Computed values

Formula	Method	Remark	ΔE_ads from the free atom (negative = exothermic) [eV]
isolated Al adatom on Al(111) with 0.25 ML of Mn substituted into the surface layer	RPBE	the same calculation in r2SCAN+rVV10 missed its lab check on metal adatoms; the adatom is metastable, as it's lower once it enters or rearranges the surface; the adatom is partly embedded, or the surface buckles under it; the added element's arrangement is assumed	-2.732
a single Mo adatom on Pt(111) under 1.5% of biaxial compression	RPBE	the same calculation in r2SCAN+rVV10 missed its lab check on metal adatoms	-4.002
lone In ad-atom on Au(111)	DFT (PBEsol)	the same calculation in r2SCAN+rVV10 missed its lab check on metal adatoms	-2.996
lone W adatom on W(110) capped with one pseudomorphic Ru monolayer	r²SCAN+rVV10	this method missed its lab check on metal adatoms; a lower site may have been missed; the adatom is metastable, as it's lower once it enters or rearranges the surface; the slab's magnetism may be an artefact; the clean slab's structure differs between functionals; the added element's arrangement is assumed	-9.209